First-principles data

Calculations on gaseous Ir(OH)2⁻ (triplet, anion of: dihydroxoiridium) with r²SCAN-D4//ωB97X-D3(BJ) (remark: the singlet is spin-contaminated, so the true gap is probably about twice this) yield an electronic energy of the singlet relative to the triplet of 0.23 eV.
With scalar-relativistic ωB97M-V, we obtain for a free pair of neutral carbon and bromine atoms (lowest electronic state found, head-on collision, by centre-of-mass energy) (remark: not checked against measurements) a distance of closest approach (at 1000 eV) of 0.3809 Å and a distance of closest approach (at 3000 eV) of 0.2337 Å.
With HSE06, we obtain for an O vacancy with added F near the interface of amorphous Al2O3 on amorphous InGaZn4O7 (2.2 Å into the amorphous InGaZn4O7 from interface 1) (remark: one site in one model; a lower structure may be missing; not checked against measurements) a binding energy (positive if bound) relative to interstitial F 7.0 Å into the amorphous InGaZn4O7 (Fermi level at the VBM of amorphous InGaZn4O7) of -0.43 eV and a binding energy (positive if bound) relative to interstitial F 7.0 Å into the amorphous InGaZn4O7 (Fermi level at mid-gap of amorphous InGaZn4O7) of 2.05 eV.
Calculations on orthorhombic Cd₃Y (space group Cmcm) (r2SCAN structure, axes c < a < b) with HSE06 + Boltzmann transport with a constant mean free path (remark: not checked against measurements) yield a transverse orbital magnetoresistance Δρ/ρ (averaged over three axes, with field times mean free path at 100 T nm) of 2.1 %, a transverse orbital magnetoresistance Δρ/ρ (averaged over three axes, with field times mean free path at 1000 T nm) of 56 %, a longitudinal orbital magnetoresistance Δρ/ρ (averaged over three axes, with field times mean free path at 100 T nm) of 0.90 % and a longitudinal orbital magnetoresistance Δρ/ρ (averaged over three axes, with field times mean free path at 1000 T nm) of 16 %.
With r2SCAN, we obtain for an interstitial Mo atom in orthorhombic HfO₂ (space group Pca2₁) a distance from the Mo atom to its nearest neighbour, O (charge +6) of 1.82 Å, a distance from the Mo atom to its nearest neighbour, O (charge +5) of 1.85 Å, a distance from the Mo atom to its nearest neighbour, O (charge +4) of 1.94 Å, a distance from the Mo atom to its nearest neighbour, O (charge +3) of 2.02 Å, a distance from the Mo atom to its nearest neighbour, O (charge +2) of 2.03 Å and a distance from the Mo atom to its nearest neighbour, O (charge +1) of 2.07 Å.
With r²SCAN+rVV10, we obtain for the etch step (*O)3Si(SH) + HCl(g) → (*O)3SiCl + H2S(g) (HCl replacing SH) on SiO₂(101) surface in the α-cristobalite phase with a silanol number of 4.9 OH/nm² (single silanols) (1.63 nm² cell) (remark: this method missed its lab check on barriers; a higher saddle may lie on the way; a lower path may exist; the saddle covers only a later part of the step; the saddle covers only part of the step) a reverse barrier (from the adsorbed products) of 1.58 eV.
With HSE06 on r²SCAN+rVV10 geometries, we obtain for zinc blende Al₀.₈₃Sc₀.₁₇N doped with 4.17% Lu on the cation sites (stress-free, one quasi-random Al38Sc8Lu2N48 cell) (remark: not checked against measurements) an energy relative to the wurtzite phase of 86.8 meV per formula unit.
With r2SCAN, we obtain for an In atom (bonded to 4 O; to 5 O without the defect; 2.62 Å from the defect) at an O vacancy (charge 0; the missing O was bonded to 2 In and 1 Ga; nearest metals Ga at 1.8 Å, In at 2.1 Å, In at 2.6 Å, In at 3.1 Å and In at 3.2 Å) in amorphous multicomponent oxide with In, Ga and Zn cations in a mole ratio of 10:1:1 (remark: not checked against measurements; a learned potential made the glass; it may ionize in a larger cell; with the core hole its sign may differ) an initial-state In 1s binding-energy shift (relative to its element's mean in the defect-free film) of 0.45 eV and an initial-state In 1s binding-energy shift (relative to the same atom without the defect) of 0.34 eV.
With LAK on r²SCAN geometries, we obtain for a Ga atom (bonded to 4 O; 3.16 Å from the defect) at interstitial H (charge +1; as a hydroxyl; nearest metals In at 2.6 Å, Ga at 2.8 Å, In at 2.8 Å, Ga at 3.0 Å and Ga at 3.0 Å) in a-In-Ga-O (cation ratio In:Ga = 1:1) (remark: such values missed their lab check; a learned potential made the glass) a quadrupole coupling C_Q of ⁷¹Ga of 19.7 MHz.
With DD-RSH-CAM, we obtain for a Mo atom occupying a Si lattice site in β-CSi an emission width at 300 K (hole capture at charge 0) of 0.41 eV.
Calculations on an isolated pair of neutral Ne and Sb atoms (lowest electronic state found, relative to the separate atoms) with scalar-relativistic LDA (remark: not checked against measurements) yield an interaction energy (0.2 Å apart) of 9245.1 eV, an interaction energy (0.25 Å apart) of 5687.4 eV, an interaction energy (0.3 Å apart) of 3750.6 eV, an interaction energy (0.35 Å apart) of 2614.4 eV, an interaction energy (0.4 Å apart) of 1873.2 eV and an interaction energy (0.45 Å apart) of 1354.7 eV.
Calculations on rock salt Zn0.67Mg0.33O with Ge on 2.08% of the cation sites and compensating vacancies on 2.08% of the cation sites (stress-free, one quasi-random Zn30Mg16GeO48 cell) with r²SCAN+rVV10 yield an effective coordination number of Zn of 5.9, a mean bond length of Zn of 2.122 Å, an effective coordination number of Mg of 5.9, a mean bond length of Mg of 2.099 Å, an effective coordination number of Ge of 5.9 and a mean bond length of Ge of 1.919 Å.
Calculations on gaseous CH2OMe (name: methoxymethyl radical) with ωB97X-D3(BJ) yield a Hirshfeld charge on the CH2 group of 0.02 e, a Hirshfeld charge on the O atom of -0.15 e, a Hirshfeld charge on the CH3 group of 0.13 e, a Hirshfeld spin population on the CH2 group of 0.78, a Hirshfeld spin population on the O atom of 0.19 and a Hirshfeld spin population on the CH3 group of 0.03.
Calculations on Mo lattice-matched in-plane to an Zn(0001) substrate (1 monolayer) with r²SCAN+rVV10 yield a work function of 5.60 eV, a shortest distance from the first layer to substrate Zn of 2.76 Å, a Bader charge per atom of the first layer of 0.04 e, a magnitude of the top layer's Hirshfeld spin moment per atom of 0.00 μB and a top layer's d-band centre relative to the Fermi level of -0.27 eV.
Calculations on La/Nb co-substituted Pca2₁ HfO₂ (La on 3.12% of cation sites, Nb on 3.12% of cation sites) (stress-free, one quasi-random Hf30LaNbO64 cell) with r²SCAN+rVV10 yield a mean static permittivity (at fixed strain) of 22.1, a static permittivity along the long axis a (at fixed strain) of 19.7, a static permittivity along b (at fixed strain) of 24.1 and a static permittivity along the polar axis c (at fixed strain) of 22.6.
Calculations on an O vacancy holding one H in amorphous InGaZnO4 (cooled at 3 K/ps) (charge -1, with H bonded to Zn at 1.65 Å, Zn at 1.89 Å, and 2.58 Å from the nearest O) with r2SCAN (remark: a learned potential made the glass; this method's wavenumbers just missed their lab check) yield a highest harmonic wavenumber of H of 1508 cm-1 and a Bader charge of H of -0.46 e.
With rev-vdW-DF2, we obtain for the reaction CHC(C)O* + O* → CC(C)O* + OH* on the Mo(111) surface a C-H distance in the transition state (breaking bond) of 1.45 Å, a H-O distance in the transition state (forming bond) of 1.23 Å, a magnitude of the transition state's imaginary frequency (rigid slab) of 1535 cm-1, a net Bader charge on the adsorbate in the transition state of -2.90 e and a zero-point correction to the forward barrier of -0.14 eV.
With rev-vdW-DF2, we obtain for Ir(cod)Cp adsorbed on Ir(111) (cod: 1,5-cyclooctadiene) (remark: this method missed its lab check on binding energies) a harmonic free energy of adsorption at 10 Pa (200 °C) of 0.12 eV, a harmonic free energy of adsorption at 10 Pa (300 °C) of 0.41 eV and a harmonic free energy of adsorption at 10 Pa (400 °C) of 0.70 eV.
Calculations on Hf-doped wurtzite AlN with Hf on 18.8% of cation sites and charge-compensating vacancies on 6.25% of cation sites (stress-free, one quasi-random Al36Hf9N48 cell, lowest unconstrained path found for polarization reversal in 48 formula units) with HSE06 on r²SCAN+rVV10 geometries yield a computed band gap (at the transition state) of 3.9 eV.
With r²SCAN on r²SCAN+rVV10 geometries, we obtain for 2H-WS2 (P63/mmc) with Ta on 2% of the W sites (3.7×10²⁰ cm⁻³) (bulk layered crystal, periodic array of neutral dopants, at the undoped r2SCAN+rVV10 lattice, no spin-orbit coupling) (remark: not checked against measurements) a Fermi level below the valence band edge of 0.247 eV and a Fermi level below the conduction band edge of 1.370 eV.
With r2SCAN, we obtain for an O atom (bonded to 3 In and 1 Zn; 3.09 Å from the defect) at interstitial H (charge +1; as a hydroxyl; nearest metals Ga at 2.3 Å, Ga at 2.4 Å, Ga at 2.6 Å, Zn at 2.7 Å and In at 2.7 Å) in amorphous multicomponent oxide with In, Ga and Zn cations in a mole ratio of 2:2:1 (remark: not checked against measurements; a learned potential made the glass; without the cell's charged background, about 0.2 eV higher per unit of positive charge; with the core hole its sign may differ) an initial-state O 1s binding-energy shift (relative to its element's mean in the defect-free film) of -0.60 eV and an initial-state O 1s binding-energy shift (relative to the same atom without the defect) of 0.02 eV.
With HSE06, we obtain for Na on Al's site in wurtzite AlN (space group P63mc) (in its lowest form at each charge) (remark: not checked against measurements) a transition level above valence band (-1/-2) of 1.84 eV, a pressure coefficient of the transition level's height above the valence band (-1/-2) of 3 meV/GPa and a pressure coefficient of the transition level's depth below the conduction band (-1/-2) of 41 meV/GPa.
Calculations on a supported Ru_4 cluster on bare ZrN(100) (lowest flat-lying form) with r²SCAN+rVV10 yield a shortest Ru-Ru distance within the cluster of 2.88 Å, a shortest distance to a surface N atom of 1.94 Å, a net Bader charge on the cluster of -2.31 e, a net Hirshfeld spin moment on the cluster of 0.0 μB and an adhesion energy against the free cluster frozen in this shape (positive if bound) of 15.90 eV.
With B3LYP-D4/C-PCM with no outer waters, we obtain for [Ge(C₂O₄)(OH)₄]²⁻ dissolved in water (octahedral, singlet, ligand bound by 2 carboxyl O; ligand, in any protonation state: oxalate) a bond length from Ge to the ligand's carboxyl O of 2.045 Å, a shortest bond length from Ge to hydroxide of 1.861 Å and a longest bond length from Ge to hydroxide of 1.873 Å.
Calculations on the gas-phase dissociative electron attachment e⁻ + TaCl4I → TaCl4⁻ + I with r²SCAN-D4//ωB97X-D3(BJ) (remark: not checked against measurements; includes a large, rough spin-orbit shift; a ground state's spin is unsure) yield a thermochemical threshold energy at 0 K of 0.57 eV.
Calculations on interstitial Cl in amorphous In-Ga-Zn oxide (In:Ga:Zn = 4:1:1) (at a site where it rests at charge -1 as a chloride ion, with Cl bonded to Zn at 2.53 Å, In at 2.68 Å, In at 2.71 Å, In at 2.93 Å, Fermi level at the conduction band minimum, against ½Cl2) with r2SCAN (remark: a learned potential made the glass; not checked against measurements; one site in one model) yield a formation energy (charge -1) of -0.82 eV.
With PBEsol, we obtain for zinc blende GaN doped with 50% Gd on the cation sites (stress-free, one quasi-random Ga24Gd24N48 cell) (remark: not checked against measurements) an energy relative to the wurtzite phase of 114.5 meV per formula unit.
With HSE06 on r²SCAN geometries, we obtain for an extra Ir atom in FSG dielectric (SiOF) (7% F) (charge -1, Fermi level at mid-gap, mean over cells' lowest sites) (remark: not checked against measurements; the glass is a bond-switching model) a solution energy (against a free Ir atom) of -0.11 eV.
Calculations on the gas-phase reaction [BMe2(SMe)]2 → 2 BMe2(SMe) with CCSD(T)//PBE0-D3(BJ) (remark: not checked against measurements) yield a dissociation enthalpy at 298 K of 39.7 kJ/mol.
Calculations on the gas-phase dissociative ionization e⁻ + InEt3 → InEt2 + C2H5⁺ + 2 e⁻ with r²SCAN-D4//ωB97X-D3(BJ) (remark: not checked against measurements) yield a thermochemical threshold energy at 0 K of 10.40 eV.
With r²SCAN+rVV10, we obtain for wurtzite GaN with 25% Y on the cation sublattice (stress-free, one quasi-random Ga36Y12N48 cell) a mean Bader charge of Ga of 1.63 e, a mean Bader charge of Y of 1.99 e and a mean Bader charge of N of -1.72 e.
With RPBE//rev-vdW-DF2, we obtain for the reaction Ru(PhEt)(chd)* → Ru(PhEt)* + chd* on Ru(0001) (PhEt: ethylbenzene, chd: 1,3-cyclohexadiene) (remark: this method puts whole depositions too far uphill) a reaction energy (each species adsorbed separately) of -1.86 eV.